Computed values

According to r2SCAN, H3O5BeP in Pna21 has an electron mass (along c) of 0.53 m_e, an electron mass (along a) of 0.54 m_e and an electron mass (along b) of 0.58 m_e.

According to r2SCAN+U, CoLaO3 in C2/c has an electron mass (at 20° from the normal to the ab plane) of 0.82 m_e, an electron mass (at 20° from a) of 1.5 m_e and an electron mass (along b) of 2.4 m_e.